Calculated properties

formula  symmetry  system  theory  remark  result
corundum (Al₂O₃)  -  (Oᵢ + Ga_Al) complex, charge -2, atom: Al with 7 O at 1.83 to 2.36 Å, 1.9 Å from the defect  r2SCAN ΔSCF  such values missed their lab check, which had only other elements  Al 2p binding energy shift with respect to the pristine bulk -0.59 eV; initial-state Al 2p binding-energy shift with respect to the pristine crystal -0.54 eV; ΔEB(Al 2p) due to final-state effects (vs. the pristine host) -0.05 eV
wurtzite AlN  P6₃mc  (O_N + C_N) complex, charge 0, atom: Al with 1 C at 1.88 Å, 2 N at 1.88 Å and 1 O at 2.03 Å, 1.9 Å from the defect  PBEsol ΔSCF on r2SCAN geometries  such values missed their lab check, which had only other elements  Al 2p binding energy shift with respect to the pristine bulk -0.07 eV